Formula  Case  Theory  Remark  Weakening of adsorption relative to the clean surface (positive if weaker) [eV]
HCOO(ad) on an Ir(211) slab preloaded with 1.6 acac ligands per nm²  1.82 nm² cell, acac: acetylacetonate  r²SCAN+rVV10//rev-vdW-DF2  the same calculation in rev-vdW-DF2 missed its lab check on clean surfaces; the layer rearranges into a lower form than its reference; the search may have missed a lower arrangement of the layer; the clean surface's cell may differ in width  0.04
N2H4 adsorbed on Ru(10-15) precovered with 1.8 PhEt per nm²  1.69 nm² cell, PhEt: ethylbenzene  RPBE//rev-vdW-DF2  the same calculation in rev-vdW-DF2 missed its lab check on clean surfaces; the clean surface's cell may differ in width  0.49
Ni(iPr-amd)2 adsorbed on Ni/Si-terminated NiSi(111) precovered with 0.6 iPr-amd per nm²  1.54 nm² cell, iPr-amd: N,N'-diisopropylacetamidinate  optB88-vdW//rev-vdW-DF2  the same calculation in rev-vdW-DF2 missed its lab check on clean surfaces; the surface itself rearranges; it binds differently on the clean surface  0.96
MoBr4 adsorbed on Mo(110) precovered with 10.7 H per nm²  1.12 nm² cell  rev-vdW-DF2  this method missed its lab check on clean surfaces; it may split as it lands; an adsorbed state may be short-lived  1.37